First-principles data

the reaction OOH* → O2* + H* on Ir(111) | rev-vdW-DF2 (remark: not checked against measurements) | reaction energy relative to isolated adsorbed species, without coadsorbate interactions: -0.48 eV
Se + Pd system (two neutral atoms in free space), lowest-lying state found, central collision (b = 0), energy in the centre-of-mass frame | scalar-relativistic LDA (remark: not checked against measurements) | r_min at 1000 eV: 0.639 Å | r_min at 3000 eV: 0.4606 Å
thermal ALD of CoSi on Co/Si-terminated CoSi(100) from Co(CH2CHCH2)(CO)3, then SiH4, doses: 10 Pa for 2 s then 100 Pa for 10 s, with 5 s purges | a mean-field microkinetic model on optB88-vdW//rev-vdW-DF2 (worse than guessing on published processes) (remark: this model missed its lab check; growth from the precursor alone may be false; the model has no sink for the precursor's carbon, so any that stays limits growth; unlimited, CVD-like growth from an endless supply of gas, off the film's composition, with solid C favoured) | net per-cycle Co growth at 200 °C: 0.87 atoms/nm² | net per-cycle Si growth at 200 °C: 1.8 atoms/nm² | net per-cycle Co growth at 300 °C: 27 atoms/nm² | net per-cycle Si growth at 300 °C: 54 atoms/nm² | net per-cycle Co growth at 400 °C: 740 atoms/nm² | net per-cycle Si growth at 400 °C: 1500 atoms/nm²
amorphous InGaZnO4 of low density (4.75 g/cm³), Ga atom (neighbours O at 1.81, 1.82 and 1.84 Å; nearest metal In at 3.03 Å; 2.0 Å from the defect) at an O vacancy (charge +1; the missing O was bonded to 2 In and 1 Ga; nearest metals In at 1.8 Å, Ga at 2.0 Å, Zn at 3.0 Å, In at 3.1 Å and Ga at 3.4 Å) | r²SCAN (remark: a learned potential made the glass; this form is never the stable one in HSE06) | s-like net spin within the atom's PAW radius: 0.039 electrons | l = 1 projected spin population in the atom's PAW augmentation sphere: 0.073 electrons | net spin of d character in the atom's projector augmented-wave sphere: 0.014 electrons
HfZrO₄ in Pc, Sb atom occupying a Hf lattice site (Sb(Hf)), polar orthorhombic phase, Hf and Zr in alternate (001) planes, charge -2, spin 1/2, about C1 symmetry, nucleus: O with 2 Zr at 2.11 to 2.16 Å, 1 Hf at 2.19 Å and 1 Sb at 2.36 Å, 5.43 Å from the atom with the most spin | r2SCAN on HSE06 geometries (remark: this charge is never the stable one; a lower, rearranged state exists; in a test radical the isotropic part was over 25% off the all-electron value) | ¹⁷O isotropic hyperfine coupling constant: -10.3 MHz | ¹⁷O anisotropic hfi parameter (A∥ − a)/2: -0.60 MHz
β-Si₃N₄ (0001) facet functionalized with NH₂ at 6.0/nm² and NH at 6.0/nm², N atom (in C6H19HfN4; bonded to 2 C and Hf; one of 2 alike) of the adsorbed product of the step N-Hf(NEtMe)3* + N2H4 → N-Hf(NEtMe)2(NHNH2)* + HNEtMe (earlier: Hf(NEtMe)4 binds at N-H and loses NEtMe as HNEtMe), θ = 0.67 nm⁻² | r2SCAN on r2SCAN+rVV10 geometries (remark: the product may have lower forms) | Q_Bader of N (ground state): -1.26 e | q_Bader(N) with the core hole (hole charge included): -1.19 e | number of electrons gained by the adsorbate on core-hole formation from Bader analysis, which overestimates the charge transfer: 0.16 | range of initial-state N 1s core-level shifts among like atoms (max − min): 0.28 eV
clean Mo(110), reaction MoCl5 → MoCl4* + Cl* at a full inhibitor layer of pinacolborane (bound by HBpin → BC6H12O2* + ½ H2; 2.6 per nm²), A = 1.54 nm² per cell | rev-vdW-DF2//r2SCAN+rVV10 (remark: not checked against measurements; an unconfirmed saddle) | ETS relative to the separated reactants: -0.06 eV
a-InGaZnO (In:Ga:Zn = 1:1:4), O atom (bonded to 1 Ga and 3 Zn; 3.09 Å from the defect) at an O vacancy (charge +2; the missing O was bonded to 1 In, 1 Ga and 2 Zn; nearest metals Ga at 2.0 Å, Zn at 2.1 Å, Zn at 2.6 Å, In at 2.7 Å and Zn at 3.2 Å) | r²SCAN (remark: such values missed their lab check; a learned potential made the glass; includes a lasting rearrangement of the glass) | ¹⁷O quadrupolar coupling constant C_Q: -2.63 MHz | electric-field-gradient (EFG) asymmetry η: 0.70
hydrogen-covered silicon (001)-2×1 surface with its in-plane lattice parameter changed by −3.0%, reaction PH3(g) + H* → PH2* + H2(g) (exchange with a surface group; the two bonds swap partners) at a surface Si atom, A = 2.22 nm² per surface cell | rev-vdW-DF2//r2SCAN+rVV10 (remark: not checked against measurements) | adsorption energy prior to reaction, negative for binding: -0.17 eV | reaction energy after desorption of the gaseous product, relative to the separated reactants: -0.31 eV | energy of reaction from isolated reactants to adsorbed products, before any product desorbs: -0.32 eV | desorption energy of the gas-phase product: 0.01 eV
wurtzite AlN doped with 8.33% B on the cation sites, stress-free, one Al₄₄B₄N₄₈ SQS, homogeneous ferroelectric reversal along the path through the layered-hexagonal nonpolar reference | HSE06 on r2SCAN+rVV10 geometries (remark: not checked against measurements) | polarisation switching barrier: 271.2 meV per formula unit
gaseous SiH(NSi2H6), name: (disilylamido)hydridosilicon | B2GP-PLYP-D3(BJ)//ωB97X-D3(BJ) (remark: not checked against measurements) | vertical IE: 8.63 eV | AIE: 7.99 eV | EA_vert: 0.43 eV | electron affinity (adiabatic): 0.74 eV | vertical detachment energy (VDE) of the anion: 1.01 eV
a-SiO₂ surface at a coverage of 4.1 OH/nm², band of the Si-O stretch of OH bonded to Si (mixed with the motion of the slab's own bonds; the higher in wavenumber of 2 such; one mode per cell) at the reacting site before the step O-H* + O-HfCl3* → (O)2HfCl2* + HCl (earlier: HfCl4 binds at O-H and loses Cl as HCl), in-plane cell area of 1.5 nm² | rev-vdW-DF2 (remark: such values missed their lab check in r2SCAN+rVV10; one small patch, and a learned potential made the glass) | harm. freq.: 1030 1/cm
perovskite CaTiO3 with 2 La for Ca and 2 Sc for Ti in 8 formula units, one quasi-random cell, stress-free, space group P1 | r2SCAN+rVV10 (remark: not checked against measurements) | mean lanthanum–ligand distance: 2.526 Å | minimum first-shell bond length R_min of La: 2.288 Å | effective CN of La atoms: 7.9 | maximum displacement d_max of La from its ideal site: 0.18 Å | mean calcium–ligand distance: 2.475 Å | minimum first-shell bond length R_min of Ca: 2.285 Å
clean C54-TiSi₂(001), Cl atom (bonded to 2 Ti of the surface) of reacted HCl (split into Cl (on Ti) and H (on Si and Ti)), θ = 0.64 nm⁻² | RPBE ΔSCF on r2SCAN+rVV10 geometries (remark: not checked against measurements; the thin slab distorts; the surface is metastable, as it has a lower form; includes a rearrangement of the slab; other products may be lower) | BE(Cl 2p3/2) + Φ(adsorbate-free surface) − BE(Cl 2p3/2, Cl bonded to H in HCl gas): -4.97 eV
hexagonal wurtzite Zn₀.₆₇Mg₀.₃₃O with 2.08% oxygen deficiency in the form of uncompensated vacancies, fully relaxed Zn₃₂Mg₁₆O₄₇ supercell, one special quasi-random structure | DFT-LDA (remark: not checked against measurements) | unit-cell parameter a: 3.195 Å | unit-cell parameter c: 5.098 Å
NiSi in Pnma, free-standing 1.84 nm thick (010) film, thickness: 11 atomic layers, top-side adsorbate: ordered H at 3.5 atoms/nm², temperature: 300 K, transport direction: [100] | r²SCAN (remark: not checked against measurements) | ballistic conductance per width G/W at -0.2 eV relative to the Fermi level: 11.0 G₀/nm | ballistic conductance per width G/W at -0.1 eV relative to the Fermi level: 11.5 G₀/nm | ballistic conductance per width G/W at +0.1 eV relative to the Fermi level: 12.3 G₀/nm | ballistic conductance per width G/W at +0.2 eV relative to the Fermi level: 12.4 G₀/nm
interstitial H at the interfaces of SiO₂ with both polar surfaces of 4H-SiC, 1.2 Å into the amorphous SiO2 from interface 1, the Si face, (0001), of 4H-SiC against SiO2, bonded to 1 C at charge +2, bonded to 1 Si at charge -1 | r²SCAN (remark: one site in one model; shallow levels aren't counted; includes a wider rearrangement of the stack) | stable charge state q at EF = EV (4H-SiC): 1 e | equilibrium charge state at EF = EC in 4H-SiC: -1 e
NiAl in Pm-3m | r²SCAN | E_form: -0.67 eV per atom; vs measured: formation enthalpy = -117.6 kJ/mol (298 K, solid alloy from solid Ni and Al)
I atom elimination from FeI₂(CO)₄ upon gas-phase electron capture to leave the FeI(CO)₄⁻ anion | r2SCAN-D4//ωB97X-D3(BJ) (remark: not checked against measurements; the double hybrid and the other functionals disagree) | minimum energy thermochemically required for the reaction at 0 K: -1.44 eV
ZB InP, Cu interstitial (Cuᵢ), defect charge of +1 | r²SCAN (remark: rough, as an atom is too loosely held to be harmonic) | Cu–P stretching force constant for the 3 nearest P neighbors: 2.2 eV/Å² | Cu–In stretching force constant for the 3 nearest In neighbors: 1.9 eV/Å² | Cu–P stretching force constant for the 4th nearest P atom: -0.2 eV/Å²
aqueous Si–N bond cleavage in Si(NH₂)₃-NHSiH₃ (Si3N4 cluster model) by H2O with the assistance of H₃PO₄, plus 3 explicit H2O, etchant conc. 1 M, proceeding associatively | r2SCAN-D4/SMD//B3LYP-D4 (remark: this method missed its lab check; in ωB97M-V/SMD it lies below a neighboring minimum, so is no barrier from that side) | G(TS2) − G(separated reactants) for H transfer at 25 °C: -13.3 kJ/mol | Gibbs free energy of TS3 (3 H transfers) relative to the separated reactants at 25 °C: -23.4 kJ/mol | ΔG‡ of TS4 (H transfer) measured from the separated reactants at 25 °C: -57.7 kJ/mol
TaSi₂ in P6₂22, F diffusing interstitially, highest saddle point along the three-dimensional migration path, F adjacent to 2 Si and 1 Ta | r²SCAN | q_Bader(F): -1.02 e | V_Bader(F): 8.2 Å^3
O vacancy near the o-Hf₀.₅Zr₀.₅O₂(100)/a-SiO₂ interface, a-SiO₂ side, 4.6 Å from interface 2, site with 2 Si nearest neighbors | HSE (remark: one site in one model; a metastable level; not converged with the cell's size; this method missed its lab check; includes rebonding) | vertical level above valence band of orthorhombic Hf0.5Zr0.5O2 (charge +1 to +2): 0.40 eV | E_rel (q: +1 → +2, after the vertical transition): 3.23 eV | ΔQ between the relaxed geometries of charge states +2 and +1: 10.9 amu^½ Å
V_O near the a-HfO₂/a-In₃GaZn₂O₈ interface, at a depth of 1.1 Å in amorphous HfO₂ from interface 1, with 2 Hf and 1 Zn nearest neighbors | HSE (remark: one site in one model) | total spin magnetization in charge state 0: 0.00 μB | shortest interatomic distance across the vacant site, Zn-Hf, for charge state q = 0: 3.00 Å
AlN in P6₃mc, hexagonal wurtzite, shear plane (112̄2), shear direction [112̄3̄], cell otherwise free to deform | r²SCAN | strain energy at 1.4% shear strain: 0.9 meV per atom | strain energy at 3.5% shear strain: 5.5 meV per atom | strain energy at 7% shear strain: 21.5 meV per atom | strain energy at 10.5% shear strain: 46.4 meV per atom | strain energy at 12.2% shear strain: 61.5 meV per atom | strain energy at 14% shear strain: 77.6 meV per atom
vitreous Si₂N₂O, reaction Si-N + NH3 → Si-NH2 + H-N of one molecule with one Si-N bond, at one 1.69 Å bond picked as typical, with the attacked Si bonded to 1 O and 3 N, and the leaving N to 3 Si at angles of 90° and 156° to the bond, before the molecule comes | r2SCAN+rVV10 (remark: a learned potential made the glass) | q_Bader(attacked Si): 3.15 e | partial charge (Bader) on the leaving N: -2.32 e
the gas-phase oxidative addition RhCl(CO)2 + CH4 → RhH(CH3)Cl(CO)2 | transition-state theory with Eckart tunneling on PBE0-D3(BJ)//ωB97X-D3(BJ) (remark: the same calculation in ωB97M-V missed its lab check on rates; may be far slower at low pressure) | log₁₀ of the rate coefficient in cm³ molecule⁻¹ s⁻¹ at 100 °C in the high-pressure limit: -22.3 | log₁₀ of the rate coefficient in cm³ molecule⁻¹ s⁻¹ at 200 °C in the high-pressure limit: -20.3 | log₁₀ of the rate coefficient in cm³ molecule⁻¹ s⁻¹ at 300 °C in the high-pressure limit: -18.9 | log₁₀ of the rate coefficient in cm³ molecule⁻¹ s⁻¹ at 400 °C in the high-pressure limit: -18.0
polar orthorhombic (Pca21) ZrO₂ with Ge on 3.12% of the cation sites, fully relaxed Zr₃₁GeO₆₄ supercell, one special quasi-random structure | r2SCAN+rVV10 | average effective coordination number of Ge: 5.6 | mean Ge bond length: 1.926 Å | average effective coordination number of Zr: 6.6 | mean Zr bond length: 2.142 Å | average effective coordination number of O: 3.3 | mean O bond length: 2.131 Å
ZrAl₃ in I4/mmm, (112) face, outer planes as cut: AlZr/Al2/AlZr/Al2 at depths of 0.0/0.7/1.3/2.0 Å, axes: 4.0 × 4.0 × 17.3 Å | optB88-vdW//rev-vdW-DF2 (remark: not checked against measurements) | WF: 4.18 eV; vs measured: ZrAl3 (phase not stated): work function = 3.31 eV (1400 K, approximate)
La,Y-codoped polar orthorhombic (Pca2_1) ZrO₂ with La on 3.12% and Y on 3.12% of the cation sites and compensating vacancies on 1.56% of the O sites, unstressed, a single quasi-random Zr₃₀LaYO₆₃ supercell, uniform P reversal in which polar and spacer layers trade places | GGA-PBEsol (remark: the same calculation in r2SCAN+rVV10 missed its lab check; real films switch at far lower fields) | theoretical intrinsic coercivity from the steepest slope of the polarization-reversal path, forward: 7.7 MV/cm | backward intrinsic coercive field (maximum-slope estimate from the switching path): 6.5 MV/cm
surface step IrCl(CO)₃* + AlI₂* → Ir(CO)₃* + AlClI₂* on the Al/Ir-terminated (110) face of IrAl | RPBE//rev-vdW-DF2 (remark: only an estimate, as no saddle converged) | energy barrier measured from the isolated adsorbed reactants: 0.13 eV
polar orthorhombic (Pca21) ZrO₂ with Ti on 12.5% of the cation sites, Zr₂₈Ti₄O₆₄ SQS (one configuration), (001) film, in-plane strain 0% biaxial, single domain, long axis labelled 1, polarization axis labelled 3 with its sense taken from the fluorite parent | r2SCAN+rVV10 (remark: not checked against measurements) | stiffness tensor element c44: 79 GPa | stiffness tensor element c55: 68 GPa | stiffness tensor element c66: 113 GPa